First-principles data

r²SCAN predicts that Al₂Cu₂Sr [I4/mmm] has a density of 4.67 g/cm3, a cohesive energy of 3.60 eV atom⁻¹ and a density of states at the Fermi level of 0.492 per eV per atom.
r²SCAN gives V₅O₉ [C2/c] a density of 4.51 g/cm3, an E_compound − E_competing phases of 37 meV/atom, a cohesive energy of 6.13 eV atom⁻¹ and a density of states at the Fermi level of 0.36 per eV per atom.
r²SCAN predicts that TaMgN₂ [P6₃/mmc] has a density of 9.37 g/cm3, an E_compound − E_competing phases of 68 meV/atom, a cohesive energy of 6.11 eV atom⁻¹ and a density of states at the Fermi level of 0.22 per eV per atom.
r2SCAN+rVV10 predicts that PbBaS₂ [R3̄m] has a density of 5.78 g/cm3, an E_compound − E_competing phases of 20 meV/atom and a cohesive energy of 4.41 eV atom⁻¹.
r²SCAN predicts that Pt₂NiCo [P4/mmm] has a density of 15.84 g/cm3, an E_compound − E_competing phases of -4 meV/atom, a cohesive energy of 5.33 eV atom⁻¹ and a density of states at the Fermi level of 0.72 per eV per atom.
HSE gives CuNd₂CsSe₄ [P2/m] a density of 5.57 g/cm3 and an E_compound − E_competing phases of 42 meV/atom.
r2SCAN+rVV10 predicts that GaLa₂N₃ [C2/c] has a density of 6.99 g/cm3, an E_compound − E_competing phases of -33 meV/atom and a cohesive energy of 5.65 eV atom⁻¹. Experiment gives GaLa2N3 (phase not stated) a density of 6.97 g/cm³ (167 K, calculated from X-ray cell).
r²SCAN predicts that MoN [Cmce] has a density of 9.06 g/cm3, a cohesive energy of 5.73 eV atom⁻¹ and a density of states at the Fermi level of 0.32 per eV per atom. Experiment gives MoN (hexagonal) a density of 9.18 g/cm³ (theoretical (full) density).
r2SCAN+rVV10 gives Tl2S [Cmce] a density of 8.26 g/cm3 and a cohesive energy of 3.01 eV atom⁻¹. As measured, Tl2S (R-3) has a cohesive energy of 2.52 eV per atom (heats of formation). As measured, Tl2S (carlinite, R-3) has a density of 8.39 g/cm³ (single crystal).
r²SCAN predicts that ZnCaLiSiC₆ [P3̄m1] has a density of 2.92 g/cm3, an E_compound − E_competing phases of 12 meV/atom, a cohesive energy of 5.72 eV atom⁻¹ and a density of states at the Fermi level of 0.17 per eV per atom.
r²SCAN predicts that Nb₂Si₂AsP [Pmma] has a density of 6.13 g/cm3, an E_compound − E_competing phases of 18 meV/atom, a cohesive energy of 5.41 eV atom⁻¹ and a density of states at the Fermi level of 0.20 per eV per atom.
r²SCAN gives TaHfC₂ [R3̄m] a density of 13.58 g/cm3, an E_compound − E_competing phases of -14 meV/atom, a cohesive energy of 8.32 eV atom⁻¹ and a density of states at the Fermi level of 0.27 per eV per atom. When Ta0.5Hf0.5C (alloy, rock salt, Fm-3m) is measured, the density is 13.6 g/cm³ (X-ray diffraction).
r2SCAN+rVV10 predicts that Cs2SnGeBr6 [R3] has a density of 4.30 g/cm3, an E_compound − E_competing phases of 19 meV/atom and a cohesive energy of 3.09 eV atom⁻¹.
r²SCAN gives tetragonal perovskite NbKO₃ a density of 4.60 g/cm3, an E_compound − E_competing phases of -63 meV/atom and a cohesive energy of 5.94 eV atom⁻¹. As measured, NbKO3 (orthorhombic, Amm2) has a density of 4.621 g/cm³ (single crystal).
r2SCAN+rVV10 predicts that Al₆ZnAs₄Se₄ [I4̄m2] has a density of 3.99 g/cm3 and a cohesive energy of 3.91 eV atom⁻¹.
r2SCAN+rVV10 gives Sc₃KS₅ [C2/m] a density of 2.74 g/cm3, an E_compound − E_competing phases of 9 meV/atom and a cohesive energy of 5.37 eV atom⁻¹.